Within r²SCAN+rVV10, Ca5Se4S (Immm) is found to have an electrons per atom (filled shells, Se 4p) of 5.4, a band centre from the valence band top (filled shells, Se 4p) of -1.53 eV, an electrons per atom (filled shells, S 3p) of 5.4 and a band centre from the valence band top (filled shells, S 3p) of -1.75 eV.

BaAgGaGe2 (I-4m2) was studied in DFT (r2SCAN), where its electrons per atom (filled shells, Ga 4p) equals 2.1, its band centre from the Fermi level (filled shells, Ga 4p) equals -4.18 eV, its electrons per atom (filled shells, Ge 4s) equals 1.5, its band centre from the Fermi level (filled shells, Ge 4s) equals -8.78 eV, its electrons per atom (filled shells, Ge 4p) equals 3.2 and its band centre from the Fermi level (filled shells, Ge 4p) equals -3.06 eV.

Zn2InF8 (P-1) was studied in r²SCAN+rVV10, where its electrons per atom (filled shells, F 2p) equals 5.7 and its band centre from the valence band top (filled shells, F 2p) equals -2.14 eV.

Li2PdF6 (P42/mnm) was studied in DFT (r2SCAN), where its electrons per atom (filled shells, Pd 4d) equals 7.5, its band centre from the valence band top (filled shells, Pd 4d) equals -3.31 eV, its electrons per atom (filled shells, F 2p) equals 5.6 and its band centre from the valence band top (filled shells, F 2p) equals -2.62 eV.

Cu4Au4Ge (I4/mmm) was studied in DFT (r2SCAN), where its electrons per atom (filled shells, Ge 4p) equals 3.0 and its band centre from the Fermi level (filled shells, Ge 4p) equals -4.41 eV.

V2Mn (I4/mmm) was studied in DFT (r2SCAN), where its electrons per atom (filled shells, V 3d) equals 4.0, its band centre from the Fermi level (filled shells, V 3d) equals -1.79 eV, its electrons per atom (filled shells, Mn 3d) equals 5.9 and its band centre from the Fermi level (filled shells, Mn 3d) equals -2.02 eV.

Within DFT (r2SCAN), Ni5Rh4Zn (C2/m) is found to have an electrons per atom (filled shells, Ni 3d) of 8.7, a band centre from the Fermi level (filled shells, Ni 3d) of -2.16 eV, an electrons per atom (filled shells, Rh 4d) of 8.4, a band centre from the Fermi level (filled shells, Rh 4d) of -2.87 eV, an electrons per atom (filled shells, Zn 3d) of 10 and a band centre from the Fermi level (filled shells, Zn 3d) of -7.24 eV.

Hg3VS2F6 (C2/m) was studied in r²SCAN+U+rVV10, where its electrons per atom (filled shells, Hg 5d) equals 9.9, its band centre from the valence band top (filled shells, Hg 5d) equals -6.32 eV, its electrons per atom (filled shells, V 3d) equals 2.7, its band centre from the valence band top (filled shells, V 3d) equals -4.07 eV, its electrons per atom (filled shells, S 3p) equals 4.7 and its band centre from the valence band top (filled shells, S 3p) equals -3.21 eV.

YRh3C (Pm-3m) was studied in DFT (r2SCAN), where its electrons per atom (filled shells, Y 4d) equals 1.9, its band centre from the Fermi level (filled shells, Y 4d) equals -3.26 eV, its electrons per atom (filled shells, Rh 4d) equals 8.1, its band centre from the Fermi level (filled shells, Rh 4d) equals -2.96 eV, its electrons per atom (filled shells, C 2p) equals 3.1 and its band centre from the Fermi level (filled shells, C 2p) equals -5.94 eV.

La2Pt2Al (C2/c) was studied in DFT (r2SCAN), where its electrons per atom (filled shells, Al 3p) equals 2.1 and its band centre from the Fermi level (filled shells, Al 3p) equals -2.59 eV.

Ti2CrMnIr2Al2 (P-4m2) was studied in DFT (r2SCAN), where its electrons per atom (filled shells, Ti 3d) equals 2.9, its band centre from the valence band top (filled shells, Ti 3d) equals -2.74 eV, its electrons per atom (filled shells, Cr 3d) equals 5.0, its band centre from the valence band top (filled shells, Cr 3d) equals -2.76 eV, its electrons per atom (filled shells, Mn 3d) equals 6.1 and its band centre from the valence band top (filled shells, Mn 3d) equals -1.27 eV.

Within DFT (r2SCAN), LiTl3F4 (Pmn21) is found to have an electrons per atom (filled shells, Tl 6s) of 1.7, a band centre from the valence band top (filled shells, Tl 6s) of -2.68 eV, an electrons per atom (filled shells, Tl 6p) of 0.6, a band centre from the valence band top (filled shells, Tl 6p) of -2.76 eV, an electrons per atom (filled shells, F 2p) of 5.7 and a band centre from the valence band top (filled shells, F 2p) of -2.61 eV.

Within DFT (r2SCAN), Rb2HPO4 (P21) is found to have an electrons per atom (filled shells, O 2p) of 5.1 and a band centre from the valence band top (filled shells, O 2p) of -2.35 eV.

BiGaRh2S6 (P21/m) was studied in DFT (r2SCAN), where its electrons per atom (filled shells, Rh 4d) equals 7.8, its band centre from the valence band top (filled shells, Rh 4d) equals -2.64 eV, its electrons per atom (filled shells, S 3p) equals 4.5 and its band centre from the valence band top (filled shells, S 3p) equals -3.40 eV.

Within r²SCAN+rVV10, LaCeI5 (P21/m) is found to have an electrons per atom (filled shells, La 5d) of 1.9, an electrons per atom (filled shells, La 4f) of 0.2, a band centre from the valence band top (filled shells, La 4f) of -2.70 eV, an electrons per atom (filled shells, Ce 5d) of 1.7, an electrons per atom (filled shells, Ce 4f) of 1.4 and a band centre from the valence band top (filled shells, Ce 4f) of -0.44 eV.

BaSr3Pt2 (C2/m) was studied in r²SCAN+rVV10, where its electrons per atom (filled shells, Ba 5p) equals 6.0, its band centre from the Fermi level (filled shells, Ba 5p) equals -13.96 eV, its electrons per atom (filled shells, Pt 5d) equals 9.6 and its band centre from the Fermi level (filled shells, Pt 5d) equals -2.86 eV.

Within DFT (r2SCAN), SmCoGe2 (Cmcm) is found to have an electrons per atom (filled shells, Sm 5d) of 2.2, a band centre from the Fermi level (filled shells, Sm 5d) of -2.70 eV, an electrons per atom (filled shells, Co 3d) of 8.0, a band centre from the Fermi level (filled shells, Co 3d) of -1.53 eV, an electrons per atom (filled shells, Ge 4s) of 1.4 and a band centre from the Fermi level (filled shells, Ge 4s) of -9.01 eV.

Ca5Ta4O15 (P-3m1) was studied in DFT (r2SCAN), where its electrons per atom (filled shells, Ta 5d) equals 2.4, its band centre from the valence band top (filled shells, Ta 5d) equals -3.85 eV, its electrons per atom (filled shells, O 2p) equals 5.1 and its band centre from the valence band top (filled shells, O 2p) equals -2.33 eV.

Within DFT (r2SCAN), Zr3SnO4F6 (Fm-3m) is found to have an electrons per atom (filled shells, Zr 4d) of 1.6, a band centre from the valence band top (filled shells, Zr 4d) of -5.36 eV, an electrons per atom (filled shells, Sn 5s) of 1.9, a band centre from the valence band top (filled shells, Sn 5s) of -4.40 eV, an electrons per atom (filled shells, Sn 5p) of 0.7 and a band centre from the valence band top (filled shells, Sn 5p) of -4.71 eV.

Gd2Al3Ge4 (Cmce) was studied in DFT (r2SCAN), where its electrons per atom (filled shells, Gd 5d) equals 2.2, its band centre from the Fermi level (filled shells, Gd 5d) equals -3.38 eV, its electrons per atom (filled shells, Gd 4f) equals 7.1, its band centre from the Fermi level (filled shells, Gd 4f) equals -5.88 eV, its electrons per atom (filled shells, Al 3p) equals 1.9 and its band centre from the Fermi level (filled shells, Al 3p) equals -5.26 eV.

Y2Pt4Ga3Ge (P-4m2) was studied in DFT (r2SCAN), where its electrons per atom (filled shells, Y 4d) equals 1.9, its band centre from the Fermi level (filled shells, Y 4d) equals -2.82 eV, its electrons per atom (filled shells, Pt 5d) equals 8.9, its band centre from the Fermi level (filled shells, Pt 5d) equals -3.96 eV, its electrons per atom (filled shells, Ga 4s) equals 1.2 and its band centre from the Fermi level (filled shells, Ga 4s) equals -7.28 eV.

Within DFT (r2SCAN), Ti2V2Ga3 (Cmmm) is found to have an electrons per atom (filled shells, Ga 4p) of 2.4 and a band centre from the Fermi level (filled shells, Ga 4p) of -3.41 eV.

C12H9I2N3Pb (Cc) was studied in r²SCAN+rVV10, where its electrons per atom (filled shells, Pb 6s) equals 1.9, its band centre from the valence band top (filled shells, Pb 6s) equals -6.81 eV, its electrons per atom (filled shells, Pb 6p) equals 1.4, its band centre from the valence band top (filled shells, Pb 6p) equals -3.21 eV, its electrons per atom (filled shells, C 2p) equals 2.6 and its band centre from the valence band top (filled shells, C 2p) equals -5.76 eV.

CH6Br3MnP (P1) was studied in r²SCAN+rVV10, where its electrons per atom (filled shells, Mn 3d) equals 5.3, its band centre from the valence band top (filled shells, Mn 3d) equals -2.33 eV, its electrons per atom (filled shells, C 2p) equals 3.6, its electrons per atom (filled shells, P 3p) equals 2.9, its electrons per atom (filled shells, H 1s) equals 0.7 and its band centre from the valence band top (filled shells, H 1s) equals -6.39 eV.